Computed values

Task: estimate the HSE06 ΔSCF on r2SCAN+rVV10 geometries result for a C atom (in a molecule with no bond to the surface; bonded to 3 H and N; one of 6 alike) of intact adsorbed SiH(NMe2)3 on silylated SiO2 (α-cristobalite, (101) face) with 2.4 –OSi(CH₃)₃ and 2.4 residual OH per nm² (coverage = 0.61/nm2) (remark: its lab check passed, but had no case like this; one of several forms of this termination).
Answer: core-level C 1s binding energy (from the vacuum level of the adsorbate-free surface, calibrated to one measured line) 290.34 eV

Q: What does PBEsol ΔSCF on r2SCAN+rVV10 geometries give for a C atom (bonded to O and Mo; one of 6 alike) of intact adsorbed Mo(CO)6 on hydroxylated monoclinic HfO2(-111) slab carrying 2.3 terminal OH groups, 2.3 bridging OH groups and 2.3 H2O molecules per square nanometer of surface (coverage = 0.76/nm2) (remark: its lab check passed, but had no case like this; less sure, as electrons probably drifted into a level that the hole pulls down)?
A: The core-level C 1s binding energy (from the vacuum level of the adsorbate-free surface, calibrated to one measured line) is 292.87 eV.